1. Bi2MnCrO6 (P1, triclinic): r2SCAN+U compression modulus 116 GPa